| Formula | Space group | Theory | Result |
|---|---|---|---|
| YScAl4N6 | Cm | mBJ | orientationally averaged effective hole mass (harmonic average) 1.540 m_e |
| La2YSc3O9 | P4/mmm | MACE-MPA-0 (machine-learned potential) | average volume per atom 13 Å³/atom |
| ScPtZn | Cmcm | PET-OMat-S (machine-learned potential) | average volume per atom 17 Å³/atom |
| stannous oxide | F-43m | rVV10 | energy relative to the P4/nmm phase 435.8 meV per atom |